LAK on r2SCAN geometries gives an O atom (bonded to 2 In, 1 Ga and 1 Zn; to 2 In and 1 Ga without the defect; 3.47 Å from the defect) at interstitial H (charge -1; as a hydroxyl; nearest metals Zn at 2.4 Å, Ga at 2.4 Å, Ga at 2.8 Å, Ga at 3.4 Å and Ga at 3.6 Å) in InGaZnO$_4$ (amorphous, quench rate = 270 K/ps) (remark: such values missed their lab check; a learned potential made the glass; metals trap two of the electrons, and in HSE06 such forms are almost never as stable as charge +1; includes a lasting rearrangement of the glass) a quadrupole coupling C_Q of ¹⁷O of 3.93 MHz.